Compound  System  Theory  Effective coordination number of Ti  Average bond length lav of Ti [Å]  Effective coordination number of Hf  Average bond length lav of Hf [Å]  Effective coordination number of Zr  Average bond length lav of Zr [Å]
Ti-substituted Pca2₁ Hf₀.₅Zr₀.₅O₂, 12.5% of cation sites  clamped to the polar phase's (111) plane at +2% biaxial strain, in its own lowest orientation, one quasi-random Hf14Zr14Ti4O64 cell  r2SCAN+rVV10  5.5  1.980  6.5  2.127  6.4  2.139